Computed values

Q: What does PET-OMAD-S (machine-learned potential) give for half-Heusler MgAuSn (F-43m, No. 216)?
A: The lowest zone-center optical phonon frequency (negative if imaginary) is 132.2 1/cm.

Task: estimate the SevenNet-0 (machine-learned potential) result for Ti3SiS8 (C2/m, No. 12).
Answer: volume per atom 18.9 Å³ per atom

Q: What does PBE+U give for LiFeF3 (Cmc21, No. 36)?
A: The lattice constant a is 3.255 Å, the cell parameter along the b axis is 14.31 Å and the unit-cell parameter c is 4.999 Å.

Q: What does PBEsol+D3(BJ) give for zinc-blende CuCl (F-43m) (started as R3m)?
A: The transverse elastic wave velocity in the polycrystal is 1.071 km/s and the ΘD (elastic) is 138.1 K.
In experiments on it, the transverse speed of sound is 1.456 km/s (zincblende, Hill average from single-crystal stiffnesses, ultrasonic pulse) and the Debye temperature is 240 K (sphalerite, 300 K).

Task: estimate the WC result for BiFeO3 (R3c) (+1% biaxial strain in the (0001) plane, other dimensions held) (remark: not the ground state).
Answer: magnetic moment per atom 0.65 μB per atom
Experimentally, BiFeO3 (perovskite) has a saturation moment per atom of 0.01 μB (in a saturating field, 5 K, weak ferromagnetism of canted antiferromagnet, epitaxial film, SQUID magnetometry).

Task: estimate the PET-OMat-S (machine-learned potential) result for Zr2Co2AsSb (R3m, No. 160).
Answer: lowest zone-center optical phonon frequency (negative if imaginary) 127.0 1/cm

Q: What does DFT-LDA give for K2BiAsSnS6 (P3, No. 143) ((0001) biaxial strain, ε = +2%)?
A: The hole conductivity effective mass (directional harmonic mean) is 0.835 m_0, the energy difference ΔE with respect to the unstrained lattice is 4.952 meV/atom and the mean in-plane stress σ∥ (positive = tensile) is 1.614 GPa.

Task: estimate the DFT-LDA result for Hf2ZrSiO8 (Cm) (remark: doubtful: it includes the strain energy of another functional's geometry).
Answer: heat of formation -3.49 eV/atom